First-principles data

1. Ge9Sn2Si (Cm): PET-OMAD-S (machine-learned potential) E_form 0.04 eV/atom
2. ordered Sn₀.₅Ge₀.₅O₂ (P2, no. 3): DFT-PBEsol (remark: doubtful: it includes the strain energy of another functional's geometry) E_form -1.38 eV/atom
3. ordered LiTa₀.₅Nb₀.₅O₃ (Amm2, no. 38): DFT-PBE E_form -2.52 eV/atom
4. Rb₂KAsClF₅ (I4mm, no. 107): PBEsol+D3(BJ) (remark: doubtful: it includes the strain energy of another functional's geometry) E_form -2.41 eV/atom